orthorhombic GeS (+1.5% shear strain between [010] and [100]) was studied in optB88-vdW (remark: without LO-TO splitting), where its highest zone-center phonon equals 312 cm⁻¹.
Within PBEsol, baddeleyite-type NbNO in P21/c (+1.5% biaxial strain in the (010) plane, other dimensions held) (remark: without LO-TO splitting) is found to have a highest zone-center phonon of 771 cm⁻¹.
Within r²SCAN+D3(BJ)-ATM, K₄AuHCl₂ in No. 10 (remark: without LO-TO splitting) is found to have a highest zone-center phonon of 468 cm⁻¹.
Ru₃InSi₂ (ruthenium indium silicide) in No. 123 was studied in PET-MAD-S 1.6 (machine-learned potential) (remark: without LO-TO splitting), where its highest zone-center phonon equals 384 cm⁻¹.
ordered Sc₀.₂Al₀.₈N in No. 119 was studied in PBEsol (remark: without LO-TO splitting), where its highest zone-center phonon equals 812 cm⁻¹.
Si7C in Pm (on the lattice of Ge7C) was studied in PBEsol (remark: without LO-TO splitting), where its highest zone-center phonon equals 608 cm⁻¹.
ordered Hf₀.₅Zr₀.₅S₁.₅Te₀.₅ in No. 8 (+0.75% biaxial strain in the (100) plane) was studied in r²SCAN+D3(BJ) (remark: without LO-TO splitting), where its highest zone-center phonon equals 310 cm⁻¹.
YBO₃ in No. 11 was studied in PBEsol (remark: without LO-TO splitting), where its highest zone-center phonon equals 1302 cm⁻¹.
Pb₃STe₂ in No. 44 (on the lattice of Hg3STe2) was studied in PBEsol (remark: doubtful: the cells may differ in a second way, such as a distortion that only some of them made, so their differences needn't come from the stated change; without LO-TO splitting), where its highest zone-center phonon equals 238 cm⁻¹.
Within PBEsol, the Ba-Ag-In compound BaAg₃In in No. 107 (remark: without LO-TO splitting) is found to have a highest zone-center phonon of 154 cm⁻¹.
Within PBEsol, the La-Pt-Al compound La₂PtAl₃ in No. 166 (remark: without LO-TO splitting) is found to have a highest zone-center phonon of 320 cm⁻¹.
ZnTiGa2 in P4/mmm was studied in LDA (remark: without LO-TO splitting), where its highest zone-center phonon equals 292 cm⁻¹.